Computed values

compound & system & theory & remark & result \\
\hline
a-Al$_{2}$O$_{3}$/a-InGaZn$_{4}$O$_{7}$ stack & model's 4 In atoms bonded to five O in the amorphous InGaZn4O7 in a stack & PBEsol on HSE06 geometries & atoms' shifts narrowly missed their lab check; one small model of the interface & mean initial-state In 3d binding-energy shift (relative to the mean line inside the amorphous InGaZn4O7) 0.20 eV; lowest initial-state In 3d binding-energy shift (relative to the mean line inside the amorphous InGaZn4O7) -0.04 eV; highest initial-state In 3d binding-energy shift (relative to the mean line inside the amorphous InGaZn4O7) 0.38 eV \\
As-terminated In$_{0.5}$Ga$_{0.5}$As(001)/Al$_{2}$O$_{3}$ heterostructure & model's 24 In atoms bonded to four As in the In0.5Ga0.5As in a stack & PBEsol on HSE06 geometries & atoms' shifts narrowly missed their lab check; one small model of the interface; the alloy is an ordered stand-in & mean initial-state In 3d binding-energy shift (relative to the mean line inside the In0.5Ga0.5As) 0.02 eV; lowest initial-state In 3d binding-energy shift (relative to the mean line inside the In0.5Ga0.5As) -0.21 eV; highest initial-state In 3d binding-energy shift (relative to the mean line inside the In0.5Ga0.5As) 0.46 eV \\
In$_{0.5}$Ga$_{0.5}$As grown pseudomorphically on InP(001) & model's 32 In atoms bonded to four P in the InP in a stack & PBEsol on HSE06 geometries & atoms' shifts narrowly missed their lab check; one small model of the interface; the alloy is an ordered stand-in; includes this model's interface dipole & mean initial-state In 3d binding-energy shift (relative to the mean line inside the In0.5Ga0.5As) 0.05 eV; lowest initial-state In 3d binding-energy shift (relative to the mean line inside the In0.5Ga0.5As) 0.03 eV; highest initial-state In 3d binding-energy shift (relative to the mean line inside the In0.5Ga0.5As) 0.07 eV \\